{"formula": "orthorhombic Hf1 Pt1 Zr1", "sg": "Pnma", "xc": "r²SCAN", "product of resistivity and electron mean free path along the least favourable axis [×10⁻¹⁶ Ω m²]": 45.0}
{"formula": "rhombohedral Ca1 La2 Rh1", "sg": "R-3m", "xc": "r²SCAN", "product of resistivity and electron mean free path along the least favourable axis [×10⁻¹⁶ Ω m²]": 24.8, "transport spin polarisation [%]": -3}
{"formula": "monoclinic Au1 Pd1 Pt1", "sg": "C2/m", "xc": "r²SCAN", "product of resistivity and electron mean free path along the least favourable axis [×10⁻¹⁶ Ω m²]": 15.9}
{"formula": "hexagonal Cu1 Ga3 Ge2 In3", "sg": "P-62m", "xc": "r²SCAN", "product of resistivity and electron mean free path along the least favourable axis [×10⁻¹⁶ Ω m²]": 10.8}